Simulation summary

monoclinic HfO2, scandium–tungsten defect pair (Sc_Hf–W_Hf), charge +1, atom: Sc with 7 O at 2.04 to 2.30 Å, part of the defect by r²SCAN → net Bader charge on Sc in the ground state 2.12 e
cubic O3Sc2 (Ia-3), fluorine–fluorine defect pair (F_O–F_O), charge -2, atom: Sc with 4 O at 2.05 to 2.27 Å and 1 F at 2.13 Å, 1.9 Å from the defect by r²SCAN (remark: leaves out electrons in basins with no nucleus) → net Bader charge on Sc in the ground state 1.39 e, Bader charge difference Δq of Sc (defective minus pristine crystal) -0.68 e
OsAl (Pm-3m), Sc migration by the vacancy mechanism, starting from Sc on Os's site and a vacancy of Os, whose lowest pair has Sc moved to Al's site by r²SCAN → net Bader charge of the Sc atom in the transition state 1.43 e, μ(Sc) at the transition state 0 μ_B, defect relaxation volume in the saddle-point configuration 10.6 Å³, minimum Sc-Al distance at the transition state 2.71 Å, minimum Sc-Os distance at the transition state 2.89 Å
cubic Au (Fm-3m), scandium diffusing by the vacancy mechanism, substituting for Au, as a complex with a vacant Au site by r²SCAN → scandium Bader net charge in the minimum-energy state 1.74 e, Sc magnetic moment in the lowest-energy configuration 0 μ_B, relaxation volume Ω_rel of the lowest-energy state -5.1 Å³, nearest scandium-gold separation in the lowest-energy state 2.88 Å